Relaxed structures from a DFT study of the As vacancy at the perfect screw dislocation in GaAs (F-43m)

They can include metastable forms and reference structures, such as a clean host or a free molecule. Learned potentials proposed many of the starting structures, and made any amorphous part.

The defect in the dipole's cell (As287Ga288, charge -1), relaxed in r2SCAN:
575
Lattice="21.2493 -19.6576 2.0034 20.655 19.6576 -2.0062 0 0 16.0337" pbc="T T T"
Ga 30.108 10.214 -0.967
As 13.828 9.382 -0.788
As 27.786 9.421 -0.761
Ga 13.835 6.921 -0.699
As 25.482 6.152 -0.563
Ga 16.15 10.19 -0.61
Ga 23.13 10.248 -0.566
As 16.143 12.644 -0.581
Ga 25.433 13.543 -0.59
As 18.514 6.122 -0.509
Ga 20.829 6.956 -0.487
As 20.813 9.413 -0.53
As 23.116 12.706 -0.504
Ga 18.456 13.474 -0.478
Ga 18.548 3.669 -0.362
As 18.432 15.927 -0.331
Ga 20.733 16.776 -0.293
Ga 33.69 0.307 0.002
Ga 40.728 0.396 0.032
As 20.659 19.226 -0.021
Ga 5.789 0.479 0.116
As 25.704 -3.66 0.375
Ga 14.12 -2.958 0.382
Ga 28.021 -2.81 0.444
Ga 30.088 0.473 0.43
As 5.691 2.92 0.386
Ga 35.975 3.614 0.463
Ga 8.006 3.699 0.618
As 11.852 -3.889 0.695
As 33.682 2.746 0.675
As 8.011 6.164 0.727
As 30.406 -6.925 0.812
Ga 11.809 -6.306 0.777
Ga 31.287 6.951 0.927
As 10.335 9.41 0.965
As 31.292 9.409 0.994
As 9.459 -6.984 1.124
Ga 10.331 6.95 1.051
Ga 32.712 -6.102 1.159
As 32.694 -3.629 1.222
As 28.943 6.248 1.236
Ga 12.666 10.189 1.187
As 12.73 2.789 1.326
Ga 28.954 3.827 1.321
Ga 26.626 10.253 1.289
As 15.014 6.107 1.358
Ga 24.318 6.978 1.449
As 17.321 9.382 1.414
As 24.303 9.436 1.421
As 26.621 12.72 1.363
Ga 14.978 13.449 1.419
Ga 7.039 -2.776 1.533
Ga 15.033 3.645 1.513
As 22.001 6.144 1.524
Ga 17.334 6.925 1.47
Ga 19.638 10.212 1.473
As 19.622 12.668 1.523
Ga 21.934 13.504 1.525
As 4.739 -3.652 1.59
Ga 35.02 -2.923 1.582
As 26.67 2.893 1.598
As 10.714 -0.57 1.662
As 19.72 2.847 1.678
Ga 22.028 3.687 1.664
As 21.895 15.958 1.685
Ga 12.949 0.372 1.916
Ga 26.625 0.421 1.914
As 17.507 -0.452 2.02
As 34.934 -0.48 1.961
As 24.35 -0.403 1.988
Ga 2.282 0.43 2.012
Ga 19.805 0.399 1.962
Ga 37.236 0.376 2.032
As 6.956 -0.339 2.101
As 20.01 -16.811 2.302
Ga 22.312 -15.958 2.313
As 22.198 -3.695 2.281
Ga 17.568 -2.905 2.271
Ga 24.505 -2.843 2.314
As 22.287 -13.503 2.447
As 19.922 -6.99 2.44
Ga 22.233 -6.147 2.438
As 15.267 -3.754 2.403
As 37.182 2.816 2.406
Ga 4.536 3.727 2.408
Ga 17.629 -12.744 2.502
Ga 24.598 -12.662 2.516
As 17.622 -10.286 2.548
As 24.595 -10.205 2.542
Ga 19.935 -9.446 2.492
Ga 15.278 -6.208 2.541
As 15.317 -13.581 2.609
As 26.912 -6.903 2.591
As 29.265 -3.618 2.587
Ga 10.612 -2.918 2.615
Ga 26.908 -9.355 2.669
As 9.178 3.011 2.72
Ga 12.965 -9.482 2.769
As 12.968 -7.031 2.778
Ga 29.243 -6.083 2.76
Ga 32.478 3.648 2.777
Ga 30.006 0.623 2.948
As 32.478 6.111 2.862
Ga 9.076 0.606 3.069
As 11.524 6.113 3.126
Ga 30.114 10.242 3.051
As 33.916 -7.022 3.16
Ga 8.29 -6.112 3.192
Ga 11.527 3.645 3.225
Ga 31.577 -2.898 3.289
As 30.131 3.026 3.29
Ga 13.842 6.928 3.326
Ga 27.784 7.007 3.291
As 13.828 9.388 3.251
As 27.785 9.46 3.28
As 8.315 -3.638 3.365
Ga 16.152 10.19 3.405
Ga 23.13 10.237 3.444
As 16.141 12.644 3.441
Ga 25.433 13.526 3.414
As 18.509 6.111 3.499
As 25.472 6.177 3.457
Ga 20.826 6.946 3.52
As 20.812 9.404 3.476
As 23.116 12.695 3.501
Ga 18.453 13.477 3.537
As 36.223 -3.758 3.561
As 16.222 2.817 3.581
Ga 18.539 3.654 3.649
Ga 25.494 3.721 3.579
Ga 38.52 -2.913 3.698
Ga 3.542 -2.847 3.656
As 23.189 2.881 3.694
As 18.421 15.933 3.692
Ga 20.722 16.781 3.727
As 27.903 -0.333 3.916
As 38.467 -0.461 3.969
As 3.384 -0.405 4.001
As 20.956 -0.429 3.995
Ga 16.273 0.376 3.966
Ga 23.234 0.431 3.967
Ga 40.753 0.395 4.018
As 20.633 19.23 4.014
As 13.942 -0.48 4.069
Ga 5.651 0.433 4.082
Ga 33.912 0.36 4.078
As 23.484 -16.778 4.293
Ga 18.833 -16 4.341
As 18.732 -3.729 4.289
Ga 21.032 -2.878 4.254
As 31.674 -0.571 4.276
Ga 18.759 -6.183 4.438
As 25.694 -3.641 4.379
Ga 14.078 -2.927 4.39
Ga 28.003 -2.771 4.439
As 5.711 2.902 4.397
As 18.807 -13.544 4.483
As 25.763 -13.477 4.526
Ga 21.117 -12.7 4.461
As 21.106 -10.243 4.499
Ga 23.421 -9.401 4.53
As 16.451 -7.024 4.531
As 23.41 -6.945 4.467
Ga 25.725 -6.097 4.55
Ga 35.988 3.628 4.471
Ga 16.457 -9.478 4.57
Ga 14.146 -12.762 4.658
Ga 28.076 -12.652 4.693
As 14.147 -10.311 4.723
As 28.076 -10.202 4.695
As 11.745 -3.665 4.683
As 33.689 2.778 4.665
Ga 7.999 3.833 4.678
As 30.408 -6.965 4.827
Ga 11.759 -6.151 4.779
As 7.989 6.254 4.751
Ga 30.402 -9.416 4.918
Ga 31.283 6.935 4.928
As 10.337 9.417 4.977
As 31.289 9.396 5
As 9.452 -6.951 5.144
Ga 10.335 6.961 5.059
Ga 32.763 -6.292 5.161
As 32.801 -3.881 5.214
Ga 12.661 10.2 5.236
As 28.961 6.165 5.257
Ga 26.613 10.263 5.32
As 12.724 2.737 5.367
Ga 28.961 3.704 5.369
As 15.012 6.082 5.374
As 17.325 9.373 5.424
As 24.297 9.435 5.439
As 26.604 12.72 5.388
Ga 14.971 13.445 5.443
Ga 7.06 -2.819 5.506
Ga 15.032 3.616 5.535
As 21.995 6.146 5.539
Ga 17.333 6.914 5.48
Ga 24.31 6.977 5.473
Ga 19.642 10.208 5.481
As 19.632 12.666 5.528
Ga 21.945 13.507 5.531
As 4.749 -3.673 5.59
Ga 35.065 -2.967 5.58
As 26.647 2.916 5.601
Ga 9.041 0.554 5.676
As 19.719 2.847 5.69
Ga 22.027 3.691 5.681
As 21.913 15.964 5.687
Ga 26.716 0.472 5.876
As 17.505 -0.459 5.974
As 35.133 -0.52 5.967
As 6.833 -0.396 6.031
As 24.417 -0.388 5.988
Ga 19.792 0.397 5.954
Ga 37.371 0.366 6.033
Ga 12.854 0.33 6.133
Ga 2.274 0.429 6.064
As 20.015 -16.814 6.306
Ga 22.314 -15.965 6.317
As 22.197 -3.689 6.293
Ga 17.561 -2.909 6.268
Ga 24.499 -2.832 6.322
Ga 22.235 -6.143 6.449
As 15.261 -3.762 6.386
As 37.202 2.802 6.4
Ga 4.533 3.726 6.392
As 22.29 -13.51 6.454
Ga 17.632 -12.738 6.511
Ga 24.6 -12.665 6.525
As 24.589 -10.212 6.549
Ga 19.936 -9.442 6.504
As 19.923 -6.986 6.453
Ga 15.276 -6.217 6.537
As 15.32 -13.571 6.624
As 17.624 -10.281 6.562
As 26.895 -6.931 6.591
As 29.214 -3.651 6.568
Ga 12.96 -9.487 6.744
Ga 26.907 -9.385 6.67
As 12.959 -7.031 6.727
As 9.173 2.871 6.653
Ga 29.215 -6.104 6.753
Ga 10.609 -3.019 6.83
As 31.647 -0.618 6.836
Ga 32.438 3.621 6.79
As 32.461 6.089 6.866
Ga 31.573 -3.039 7.108
As 10.698 -0.593 7.085
As 11.509 6.111 7.131
Ga 30.107 10.218 7.061
As 33.9 -7.006 7.245
Ga 8.269 -6.118 7.218
Ga 11.483 3.647 7.202
As 30.135 2.837 7.321
Ga 13.838 6.908 7.335
Ga 27.796 6.968 7.296
As 13.835 9.366 7.264
As 27.786 9.427 7.288
As 8.272 -3.659 7.408
Ga 16.156 10.181 7.414
As 16.151 12.635 7.448
Ga 25.434 13.544 7.434
As 18.516 6.12 7.512
As 25.476 6.162 7.472
Ga 20.83 6.955 7.535
As 20.815 9.412 7.49
Ga 23.13 10.248 7.457
As 23.117 12.706 7.516
Ga 18.461 13.469 7.542
As 36.197 -3.761 7.606
As 16.246 2.819 7.601
Ga 25.509 3.705 7.625
Ga 38.497 -2.92 7.726
Ga 3.563 -2.838 7.656
As 23.195 2.875 7.709
Ga 18.549 3.667 7.661
As 18.437 15.924 7.694
Ga 20.737 16.775 7.726
Ga 33.759 0.316 7.867
As 38.429 -0.471 8.042
As 3.488 -0.392 8.014
As 20.948 -0.423 8.002
As 27.765 -0.411 7.953
Ga 16.432 0.381 7.973
Ga 23.254 0.424 7.967
As 20.659 19.225 8
As 14.19 -0.505 8.059
Ga 40.717 0.392 8.062
Ga 5.791 0.479 8.135
Ga 29.995 0.498 8.224
As 23.477 -16.775 8.307
Ga 18.841 -15.997 8.346
As 18.72 -3.723 8.297
Ga 21.025 -2.874 8.264
Ga 18.749 -6.18 8.447
As 25.67 -3.667 8.376
Ga 14.122 -2.957 8.401
As 5.692 2.921 8.405
As 18.81 -13.544 8.489
As 25.765 -13.476 8.539
Ga 21.119 -12.703 8.467
As 21.106 -10.248 8.506
Ga 23.418 -9.408 8.54
As 16.438 -7.02 8.541
As 23.403 -6.955 8.476
Ga 27.98 -2.834 8.472
Ga 35.98 3.595 8.453
Ga 16.444 -9.479 8.58
Ga 25.716 -6.116 8.555
As 33.679 2.72 8.63
Ga 8.007 3.702 8.636
Ga 14.128 -12.759 8.665
Ga 28.072 -12.629 8.737
As 14.124 -10.294 8.73
As 28.074 -10.182 8.72
As 11.852 -3.888 8.715
As 8.012 6.169 8.745
As 30.391 -6.943 8.827
Ga 11.809 -6.305 8.797
Ga 30.406 -9.402 8.929
Ga 31.287 6.922 8.942
As 10.333 9.42 8.985
As 31.29 9.386 9.012
As 9.459 -6.981 9.146
Ga 10.331 6.957 9.071
Ga 32.688 -6.115 9.187
Ga 12.655 10.22 9.217
As 32.627 -3.636 9.277
As 12.73 2.788 9.346
As 28.972 6.14 9.272
Ga 26.624 10.257 9.324
Ga 29.027 3.68 9.384
As 15.017 6.101 9.386
As 17.325 9.38 9.437
As 24.302 9.438 9.446
As 26.62 12.723 9.39
Ga 14.972 13.461 9.432
Ga 15.034 3.641 9.536
As 21.999 6.144 9.548
Ga 17.336 6.924 9.49
Ga 24.314 6.979 9.481
Ga 19.64 10.212 9.493
As 19.626 12.667 9.543
Ga 21.936 13.505 9.543
As 4.742 -3.651 9.61
Ga 34.971 -2.959 9.598
Ga 7.042 -2.775 9.551
As 26.693 2.87 9.62
As 10.715 -0.57 9.68
As 19.721 2.845 9.702
Ga 22.03 3.687 9.694
As 21.9 15.959 9.703
Ga 12.948 0.371 9.936
As 17.509 -0.455 10.044
As 34.821 -0.5 9.961
As 24.394 -0.406 10.02
Ga 2.282 0.433 10.03
Ga 19.807 0.397 9.994
Ga 26.69 0.407 9.968
As 6.96 -0.337 10.118
Ga 37.188 0.358 10.054
As 20.008 -16.814 10.32
Ga 22.311 -15.96 10.332
As 22.195 -3.697 10.3
Ga 17.569 -2.908 10.292
Ga 24.502 -2.849 10.336
As 15.268 -3.758 10.422
As 37.163 2.803 10.416
Ga 4.539 3.733 10.426
As 22.285 -13.505 10.465
Ga 17.623 -12.753 10.516
Ga 24.597 -12.663 10.534
Ga 19.93 -9.451 10.51
As 19.919 -6.994 10.458
Ga 22.23 -6.15 10.457
As 15.309 -13.597 10.618
As 17.617 -10.294 10.565
As 24.593 -10.206 10.559
As 26.905 -6.9 10.602
Ga 15.276 -6.214 10.56
As 29.228 -3.606 10.556
Ga 10.612 -2.918 10.634
Ga 26.906 -9.352 10.684
Ga 30.348 0.066 10.749
As 9.179 3.015 10.737
Ga 12.961 -9.495 10.787
As 12.966 -7.041 10.797
Ga 29.234 -6.065 10.763
Ga 32.45 3.582 10.75
As 32.472 6.057 10.869
Ga 31.419 -2.388 11.106
Ga 9.078 0.609 11.086
As 11.524 6.12 11.143
Ga 30.113 10.226 11.067
As 33.898 -6.978 11.195
Ga 8.29 -6.111 11.214
Ga 11.527 3.651 11.243
As 30.231 2.636 11.27
Ga 13.839 6.939 11.343
Ga 27.807 6.958 11.301
As 13.826 9.404 11.265
As 27.793 9.424 11.294
As 8.316 -3.638 11.385
Ga 16.151 10.201 11.419
Ga 25.43 13.535 11.432
As 18.508 6.11 11.519
As 25.482 6.16 11.475
Ga 20.823 6.949 11.539
As 20.811 9.405 11.496
Ga 23.126 10.24 11.464
As 16.137 12.655 11.455
As 23.115 12.698 11.52
As 36.206 -3.746 11.578
As 16.222 2.812 11.6
Ga 25.518 3.7 11.602
Ga 18.451 13.481 11.551
Ga 38.509 -2.914 11.713
Ga 3.545 -2.842 11.672
As 23.204 2.872 11.714
Ga 18.537 3.654 11.668
As 18.421 15.936 11.704
Ga 20.723 16.783 11.739
As 28.062 -0.374 11.914
As 38.441 -0.463 11.986
As 3.389 -0.401 12.015
As 20.98 -0.43 12.019
Ga 16.269 0.372 11.985
Ga 23.27 0.421 11.997
Ga 40.738 0.396 12.031
As 20.635 19.233 12.019
As 13.939 -0.484 12.087
Ga 5.656 0.438 12.098
Ga 34.067 0.471 12.152
As 23.485 -16.775 12.311
As 18.736 -3.733 12.309
Ga 21.039 -2.88 12.277
Ga 18.824 -16.011 12.356
As 25.687 -3.657 12.396
Ga 14.077 -2.93 12.408
Ga 27.992 -2.793 12.448
As 5.715 2.908 12.413
As 18.797 -13.553 12.499
As 25.769 -13.469 12.544
Ga 21.111 -12.706 12.479
As 21.102 -10.249 12.516
Ga 23.417 -9.405 12.547
As 16.448 -7.033 12.549
As 23.407 -6.951 12.485
Ga 18.757 -6.188 12.457
Ga 35.988 3.613 12.491
Ga 16.45 -9.49 12.587
Ga 25.723 -6.106 12.568
Ga 14.135 -12.792 12.67
Ga 28.082 -12.636 12.71
As 14.14 -10.334 12.739
As 28.085 -10.181 12.71
As 11.744 -3.671 12.7
As 33.643 2.813 12.701
Ga 8.002 3.842 12.694
As 30.407 -6.911 12.831
Ga 11.757 -6.158 12.796
As 7.992 6.266 12.767
Ga 30.409 -9.372 12.931
Ga 31.281 6.902 12.935
As 10.336 9.443 12.987
As 31.288 9.371 13.011
Ga 32.716 -6.065 13.12
As 32.691 -3.601 13.112
Ga 10.337 6.981 13.073
As 9.451 -6.963 13.16
As 28.989 6.057 13.239
Ga 12.647 10.267 13.22
Ga 29.046 3.553 13.336
Ga 26.614 10.262 13.318
As 12.723 2.737 13.382
As 15.012 6.083 13.384
As 17.322 9.378 13.438
As 26.604 12.719 13.396
Ga 14.961 13.474 13.449
Ga 7.06 -2.816 13.523
Ga 15.031 3.616 13.549
Ga 17.331 6.919 13.495
Ga 24.311 6.972 13.481
As 24.298 9.431 13.451
Ga 19.639 10.212 13.497
As 19.629 12.669 13.544
Ga 21.941 13.51 13.547
As 4.748 -3.666 13.608
Ga 35.01 -2.939 13.574
As 26.689 2.879 13.607
As 21.995 6.145 13.552
Ga 9.042 0.558 13.692
As 19.72 2.845 13.703
Ga 22.029 3.689 13.69
As 21.911 15.967 13.702
Ga 26.836 0.439 13.892
As 17.505 -0.463 13.987
As 6.835 -0.393 14.047
As 24.494 -0.393 14.003
Ga 19.792 0.394 13.963
As 35.091 -0.517 14.066
Ga 12.851 0.329 14.149
Ga 2.276 0.433 14.073
Ga 37.35 0.366 14.053
As 20.006 -16.814 14.325
Ga 22.31 -15.964 14.334
As 22.211 -3.688 14.315
Ga 17.56 -2.912 14.285
Ga 24.519 -2.835 14.348
As 15.26 -3.767 14.402
As 37.19 2.803 14.431
Ga 4.534 3.729 14.407
As 22.29 -13.508 14.471
Ga 17.625 -12.748 14.53
Ga 24.602 -12.66 14.542
Ga 19.933 -9.446 14.521
As 19.925 -6.989 14.471
Ga 22.239 -6.143 14.468
As 15.308 -13.584 14.644
As 17.619 -10.289 14.579
As 24.596 -10.205 14.566
As 26.913 -6.912 14.611
Ga 15.273 -6.222 14.553
As 29.259 -3.603 14.579
Ga 26.915 -9.368 14.688
As 12.957 -7.041 14.742
As 9.174 2.875 14.668
Ga 12.956 -9.5 14.758
Ga 29.233 -6.055 14.774
Ga 10.608 -3.02 14.846
As 31.678 -0.378 14.894
Ga 32.388 3.631 14.905
As 32.459 6.097 14.893
Ga 31.592 -2.778 15.124
As 10.697 -0.592 15.101
As 11.508 6.116 15.142
As 33.875 -6.919 15.197
Ga 8.268 -6.12 15.231
Ga 11.483 3.651 15.214
Ga 27.799 6.96 15.253
As 8.271 -3.66 15.424
As 30.106 2.822 15.415
As 36.188 -3.737 15.596
As 16.245 2.819 15.614
Ga 25.516 3.693 15.616
Ga 38.493 -2.91 15.73
Ga 3.56 -2.835 15.672
As 23.197 2.873 15.711
As 38.446 -0.463 16.048
As 3.486 -0.389 16.028
As 20.953 -0.424 16.003
As 27.839 -0.388 16.022
Ga 16.43 0.381 15.984
Ga 23.261 0.421 15.951
As 14.188 -0.506 16.072
As 23.477 -16.773 16.322
As 18.722 -3.723 16.313
Ga 21.027 -2.874 16.278
Ga 18.832 -15.997 16.367
As 18.809 -13.544 16.507
Ga 21.119 -12.701 16.483
As 21.109 -10.247 16.523
As 23.412 -6.951 16.494
Ga 18.75 -6.179 16.463
As 25.768 -13.472 16.554
Ga 16.444 -9.478 16.597
Ga 23.422 -9.404 16.555
As 16.438 -7.02 16.557
Ga 25.728 -6.109 16.574
Ga 14.127 -12.759 16.691
As 14.124 -10.293 16.747
As 28.08 -10.175 16.737
Ga 28.075 -12.623 16.754
Ga 30.41 -9.386 16.947
